{"compound": "GeO2 on Ge(001)", "system": "Ge atom (bonded to 2 O at 1.76 to 1.98 Å and 2 Ge at 2.42 to 2.45 Å; 2.4 Å from the defect's centre; 1.0 Å into the Ge from the interface) at interstitial H (charge +1; 1.0 Å into the amorphous GeO2 from the interface) in a stack", "method": "PBEsol ΔSCF on HSE06 geometries", "remark": "atoms' shifts narrowly missed their lab check; one small model of the interface", "core-level Ge 2p binding-energy shift (relative to the same atom without the defect) [eV]": 0.56, "initial-state part of the Ge 2p shift (relative to the same atom without the defect) [eV]": 0.68, "final-state (screening) part of the Ge 2p shift (relative to the same atom without the defect) [eV]": -0.12}
{"compound": "cubic Y2O3", "system": "Ge_Y–Ge_Y complex, charge +2, on the Y site with 6 O at 2.25 to 2.33 Å, atom: Ge with 4 O at 1.79 to 1.82 Å, part of the defect", "method": "HSE06 ΔSCF on r2SCAN geometries", "remark": "such values missed their lab check", "core-level Ge 2p binding-energy shift (relative to Ge on Y's site at charge +1) [eV]": 0.08}
{"compound": "pseudomorphic Si0.5Ge0.5 on Si(001)", "system": "Ge atom (bonded to 1 H at 1.67 Å, 1 Si at 2.37 Å and 2 Ge at 2.41 Å; bonded to the added H; 0.9 Å into the Si0.5Ge0.5 from the interface) at interstitial H (charge +1; at the interface) in a stack", "method": "HSE06 ΔSCF", "remark": "atoms' shifts narrowly missed their lab check; one small model of the interface", "core-level Ge 2p binding-energy shift (relative to the same atom without the defect) [eV]": 0.99}
{"compound": "alpha-Al2O3", "system": "Hf_Al–Ge_Al complex, charge -2, atom: Ge with 3 O at 2.04 Å and 1 Al at 2.46 Å, part of the defect", "method": "r2SCAN ΔSCF", "remark": "such values missed their lab check", "core-level Ge 2p binding-energy shift (relative to Ge on Al's site at charge +1) [eV]": -5.05, "initial-state part of the Ge 2p shift (relative to Ge on Al's site at charge +1) [eV]": -4.36, "final-state (screening) part of the Ge 2p shift (relative to Ge on Al's site at charge +1) [eV]": -0.69}
{"compound": "diamond-cubic Ge", "space_group": "Fd-3m", "system": "Al on Ge's site next to Sb on Ge's site, at the measured lattice, charge 0, atom: Ge with 1 Al at 2.43 Å and 3 Ge at 2.44 Å, 2.4 Å from the defect", "method": "r2SCAN ΔSCF", "remark": "such values missed their lab check; one k-point can split like atoms by about 0.3 eV", "core-level Ge 2p binding-energy shift (relative to the perfect crystal) [eV]": -0.38, "initial-state part of the Ge 2p shift (relative to the perfect crystal) [eV]": -0.37, "final-state (screening) part of the Ge 2p shift (relative to the perfect crystal) [eV]": -0.01}